Calculated properties

Al2C (space group P-3m1), Sn substituting for Al, 1 in 18; r2SCAN+rVV10; DOS within ~0.4 eV of E_F 0.129 states/eV per atom
Ag2LaO4 (space group C2/c, monoclinic); DFT (PBEsol); DOS within ~0.4 eV of E_F 0.480 states/eV per atom
Ag3Au12Mn (space group P4/mmm, tetragonal), zinc substitutional on silver (site 1 of 2), 1 in 6; r2SCAN meta-GGA; DOS within ~0.4 eV of E_F 0.290 states/eV per atom; spin polarization ratio near the Fermi energy -6.97 %; total magnetic moment per cell 9.254 μB; largest atomic spin magnetic moment 4.466 μB
Al3Cu2Co2 (space group Cm, monoclinic); r2SCAN meta-GGA; DOS within ~0.4 eV of E_F 0.431 states/eV per atom; spin polarization ratio near the Fermi energy -37.40 %; largest atomic spin magnetic moment 1.418 μB
Al2LaGe2 (space group P-3m1, trigonal); r2SCAN meta-GGA; DOS within ~0.4 eV of E_F 0.354 states/eV per atom
NbZrN2 (space group P6_3mc, hexagonal); DFT (PBEsol); DOS within ~0.4 eV of E_F 0.367 states/eV per atom; G_Hill 157.9 GPa; polycrystalline Young's modulus (Hill) 400.8 GPa; elastic tensor component C11 467.1 GPa; elastic tensor component C12 160.5 GPa; elastic tensor component C13 209.1 GPa
WTaTi3C5 (space group R3m, rhombohedral), neutral carbon monovacancy (site 4 of 5), 40-atom cell; HISS; DOS within ~0.4 eV of E_F 0.195 states/eV per atom
Pd5Ag3 (space group Imm2, orthorhombic); r2SCAN meta-GGA; DOS within ~0.4 eV of E_F 0.835 states/eV per atom; mixing energy relative to Ag and Pd in the P63/mmc structure -57.53 meV/atom
SnMo3S6Se2 (space group P3m1, trigonal), germanium substitutional on tin, 1 in 4; BEEF-vdW (remark: doubtful: the average over energy may be far from the value at the Fermi level itself, and can even change the other way); DOS within ~0.4 eV of E_F 0.094 states/eV per atom
Bi2Rh2Y (space group Pmmn, orthorhombic); r2SCAN+SOC; DOS within ~0.4 eV of E_F 0.559 states/eV per atom
MoTa3S6Se2 (space group Imm2, orthorhombic), antimony substitutional on sulfur (site 2 of 3), 1 in 12; OFR2; DOS within ~0.4 eV of E_F 0.548 states/eV per atom
BiCuBaAs (space group P4/nmm, tetragonal), neutral bismuth monovacancy, 32-atom cell; r2SCAN meta-GGA; DOS within ~0.4 eV of E_F 0.562 states/eV per atom